DFT results

Task: estimate the DFT-PBEsol result for the band of the symmetric C-H stretch of CH3 bonded to C (mixed with the antisymmetric C-H stretch of CH2 bonded to C and N; the higher in wavenumber of 2 such; one mode per cell) at the reacting site before the step (O)2Hf(NEtMe)2* + H2O → (O)2Hf(NEtMe)(OH)* + HNEtMe (earlier: Hf(NEtMe)4 binds at O-H and loses NEtMe as HNEtMe, then the grafted group loses NEtMe as HNEtMe to another O-H) on amorphous SiO<sub>2</sub> surface carrying 4.1 × 10¹⁴ OH/cm² (1.5 nm² cell) (remark: such values missed their lab check in r2SCAN+rVV10; one small patch, and a learned potential made the glass).
Answer: harmonic vibrational wavenumber ν̃ 2957 cm^-1

Q: What does DFT-PBEsol give for the band of the antisymmetric N-H stretch of hydrogen-bonded NH2 bonded to Si (4 modes per cell) at the reacting site before the step N-H* + Hf(NMe2)4 → N-Hf(NMe2)3* + HNMe2 on NH<sub>2</sub>/NH-terminated β-Si<sub>3</sub>N<sub>4</sub>(10-10) (4.5 NH<sub>2</sub> nm⁻², 4.5 NH nm⁻²) (1.3 nm² cell) (remark: such values missed their lab check in r2SCAN+rVV10)?
A: The intensity-weighted average harmonic wavenumber is 3439 cm^-1.

Task: estimate the r2SCAN+rVV10 result for the band of the antisymmetric Al-O stretch of O bonded to three Al (one mode per cell) at the reacting site after the step O-SiMe3* + Al2Me6 → O-Al2Me5* + SiMe4 (earlier: SiMe3(NMe2) binds at O-H and loses NMe2 as HNMe2) on hydroxyl-terminated α-Al<sub>2</sub>O<sub>3</sub>(0001) (15.3 μ-OH/nm²) (1.4 nm² cell) (remark: such values missed their lab check in r2SCAN+rVV10; the product may have lower forms).
Answer: harmonic vibrational wavenumber ν̃ 791 cm^-1

Q: What does r2SCAN+rVV10 give for the band of the umbrella of CH3 bonded to Si (3 modes per cell) at the reacting site before the step SiMe3* → SiMe2* + Me* (earlier: SiMe3(NMe2) dissociates at its bond to NMe2) on clean Ir(111) (1.0 nm² cell) (remark: such values missed their lab check in r2SCAN+rVV10)?
A: The intensity-weighted average harmonic wavenumber is 1247 cm^-1 and the harmonic band position after H → D exchange is 975 cm^-1.

Task: estimate the DFT-r2SCAN result for a N–N defect pair (N<sub>Se</sub>–N<sub>Se</sub>) in 2H-WSe<sub>2</sub> (2H polytype, at the measured lattice, charge 0, Cs symmetry, local vibrational mode: the 3rd highest of 8, shared by the defect's N and N).
Answer: ω<sub>harm</sub> 591 cm^-1 and ω<sub>harm</sub> (¹⁴N → ¹⁵N at both defect N sites) 572 cm^-1

Q: What does RPBE at r2SCAN's lattice give for a Be–O defect pair (Be<sub>Si</sub>–O<sub>i</sub>) in 4H-SiC [P6<sub>3</sub>mc] (4H polytype, charge -1, Cs symmetry, local vibrational mode: the 3rd highest of 4, in a phonon gap) (remark: its lab check passed, but had no case like this)?
A: The ω<sub>harm</sub> is 706 cm^-1.

Q: What does rev-vdW-DF2 give for the band of the Ge-S stretch of SH bonded to Ge and Hf (one mode per cell) at the reacting site after the step S-H* + HfCl4 → S-HfCl3* + HCl on Ge(100)-(2×1), with one SH and one H on each dimer, and every SH on the same side of the row (1.3 nm² cell) (remark: the product may have lower forms)?
A: The harmonic vibrational wavenumber ν̃ is 294 cm^-1.

Q: What does DFT-r2SCAN give for substitutional Al on the Zn site (Al<sub>Zn</sub>) in wurtzite ZnO [P6<sub>3</sub>mc] (charge +1, C3v symmetry, local vibrational mode: the 5th highest of 5, in a phonon gap) (remark: its lab check passed, but had no case like this)?
A: The ω<sub>harm</sub> is 303 cm^-1.

Q: What does DFT-r2SCAN give for Si on Hf's site next to a vacancy of O in HfZrO4 [Pc] (polar orthorhombic phase, Hf and Zr in alternate (001) planes, charge +2, at a 3-fold site of O, C1 symmetry, local vibrational mode: the highest of 2, mainly a stretch of O-Si) (remark: its lab check passed, but had no case like this)?
A: The ω<sub>harm</sub> is 837 cm^-1, the harmonic wavenumber for ²⁸Si → ³⁰Si isotopic substitution at the Si atom of the defect is 829 cm^-1 and the harmonic LVM frequency with one ¹⁶O located 1.67 Å from the defect Si replaced by ¹⁸O is 817 cm^-1.

Task: estimate the RPBE at r2SCAN's lattice result for a N–P defect pair (N<sub>O</sub>–P<sub>Ge</sub>) in alpha-quartz GeO<sub>2</sub> [P3<sub>1</sub>21] (charge 0, C1 symmetry, local vibrational mode: the 3rd highest of 7, shared by the defect's P and N, in a phonon gap) (remark: its lab check passed, but had no case like this).
Answer: ω<sub>harm</sub> 703 cm^-1

Task: estimate the rev-vdW-DF2 result for the band of the bend of OH bonded to Si (mixed with the motion of the slab's own bonds; Si-O stretch of OH bonded to Si; 8 modes per cell) at the reacting site before the step O-H* + HfCl4 → O-HfCl3* + HCl on OH-terminated Si(111) (one OH per surface Si atom) (1.2 nm² cell) (remark: an idealized termination).
Answer: intensity-weighted average harmonic wavenumber 924 cm^-1

Task: estimate the r2SCAN+rVV10 result for the band of the C-C stretch of CH3 bonded to C (2 modes per cell) at the reacting site after the step ZnEt2 → ZnEt* + Et* on clean Ru(0001) (1.0 nm² cell) (remark: such values missed their lab check in r2SCAN+rVV10; the product may have lower forms).
Answer: intensity-weighted average harmonic wavenumber 993 cm^-1

Q: What does DFT-PBEsol give for the band of the C-C stretch of CH bonded to two C and Ru (mixed with the bend of CH bonded to two C and Ru; 3 modes per cell) at the reacting site after the step O-H* + Ru(EtCp)(dmpd) → O-Ru(EtCp)* + Hdmpd (dmpd = 2,4-dimethylpentadienyl) on hydroxylated monoclinic HfO2(-111), with 2.3 terminal OH and 2.3 bridging OH per nm² (1.3 nm² cell) (remark: such values missed their lab check in r2SCAN+rVV10; the product may have lower forms)?
A: The intensity-weighted average harmonic wavenumber is 1364 cm^-1.

Q: What does DFT-r2SCAN give for B on Si's site next to Si on Hf's site in HfSiO4 [I41/amd] (charge -2, Cs symmetry, local vibrational mode: the 3rd highest of 3, in a phonon gap) (remark: its lab check passed, but had no case like this)?
A: The ω<sub>harm</sub> is 779 cm^-1 and the harmonic wavenumber ν̃ after ¹¹B → ¹⁰B isotope substitution of the defect boron atom is 797 cm^-1.

Task: estimate the r2SCAN+rVV10 result for the band of the Ga-O stretch of OH bonded to Ga (one mode per cell) at the reacting site before the step O-H* + O-SiH3* → (O)2SiH2* + H2 (earlier: SiH3(NiPr2) binds at O-H and loses NiPr2 as HNiPr2) on amorphous InGaZnO<sub>4</sub> surface carrying 6.9 × 10¹⁴ OH/cm² (1.2 nm² cell) (remark: such values missed their lab check in r2SCAN+rVV10; one small patch, and a learned potential made the glass).
Answer: harmonic vibrational wavenumber ν̃ 623 cm^-1

Task: estimate the DFT-r2SCAN result for a C–Y defect pair (C<sub>N</sub>–Y<sub>Al</sub>) in wurtzite AlN [P6<sub>3</sub>mc] (charge +3, C1 symmetry, local vibrational mode: the only one, mainly a stretch of N-C) (remark: the structure may be metastable in r2SCAN).
Answer: ω<sub>harm</sub> 1109 cm^-1, harmonic frequency with ¹³C substituted for ¹²C at the defect C atom 1085 cm^-1 and harmonic vibrational frequency with one ¹⁴N atom 1.40 Å from the defect's C replaced by ¹⁵N 1095 cm^-1

Q: What does DFT-PBEsol give for the band of the rock of CH3 bonded to N (mixed with the antisymmetric N-C stretch of CH3 bonded to N; the 2nd highest in wavenumber of 3 such; 10 modes per cell) at the reacting site after the step Hf(NMe2)4 → Hf(NMe2)3* + NMe2* on adsorbate-free GaN(10-10) (1.0 nm² cell) (remark: the product may have lower forms)?
A: The intensity-weighted average harmonic wavenumber is 1111 cm^-1.